the Ni-Rh-Pt compound Ni5Rh6Pt [Cmmm] was studied in r2SCAN + spin-orbit coupling, where its platinum orbital moment m_orb for S ∥ c equals 0.090 Bohr magnetons and its orbital moment μL of Pt for b-axis magnetisation equals 0.063 Bohr magnetons.
the Fe-Ni compound FeNi [Pmmn] was studied in r2SCAN + spin-orbit coupling, where its m_orb(Fe) for M ∥ a equals 0.044 Bohr magnetons and its iron orbital moment m_orb for S ∥ c equals 0.050 Bohr magnetons.
Within r2SCAN + spin-orbit coupling, the Ti-Mn-Ru compound Ti4Mn3Ru [Pmmm] is found to have an orbital moment μL of Ru for b-axis magnetisation of 0.011 Bohr magnetons.
Within r2SCAN + spin-orbit coupling, the yttrium manganese boride YMnB [P4/nmm] is found to have an yttrium orbital moment m_orb for S ∥ c of 0.003 Bohr magnetons, a manganese orbital moment m_orb for S ∥ c of 0.015 Bohr magnetons, a m_orb(Y) for M ∥ a of 0.002 Bohr magnetons and a m_orb(Mn) for M ∥ a of 0.003 Bohr magnetons.